Calculated properties

formula  space group  system  observed  theory  remark  result
RhAl3  Pm-3m  (111) surface, 13.3 Å film  -  WC  -  E_vac − EF 4.36 eV
(11-20) WC-type NNb surface  -  8.8 Å thick film  NNb (phase not stated): work function 3.92 eV  PBE+SOC  -  E_vac − EF 3.69 eV
AlGaP2  P-4m2  P(Al) (q = 0), 32-atom host supercell  -  GGA-PBEsol  -  mean radial displacement of the defect's first coordination shell (positive outward) 0.035 Å; greatest distance moved by any host atom 0.035 Å
Cl4NRe  I4  Cl(N) (q = 0), relative to the pure elements, supercell of 24 atoms  -  PET-OMat-S (machine-learned potential)  doubtful: it includes the strain energy of another functional's geometry  defect formation enthalpy ΔHf -0.62 eV
BiBr2Cl2Li  Cmmm  -  -  HSE06@PBE  -  calculated widest gap in the density of states around EF 3.506 eV; calculated occupied-unoccupied gap 3.506 eV
AlGaS3  R-3  -  -  GGA-PBEsol  -  mean high-frequency relative permittivity 8.996; polarization-averaged long-wavelength refractive index 2.999
(100) AgAlCo4Ti2 surface  Cmmm  15.1 Å thick film  -  GGA-PBEsol  -  DOS within ~0.2 eV of EF 0.567 states/eV per atom
rock-salt LaS  Fm-3m  (001) surface, 11.6 Å film  -  GGA-PBEsol  -  E_surf 0.69 J/m2
AlW2  Fmmm  (001) surface, 13.1 Å film  -  EAM (force field)  -  E_surf 2.92 J/m2
(010) Al5As3P2 surface  Cm  4.0 Å thick film  -  GGA-PBE  -  calculated minimum direct band gap 2.207 eV
(001) Ruddlesden-Popper Ba2O4Pb surface  I4/mmm  6.6 Å thick film  -  PBE+D3(BJ)  -  IP 3.71 eV
Ge2LaScSi2  P2  -  -  r²SCAN  -  calculated bandgap 0.00 eV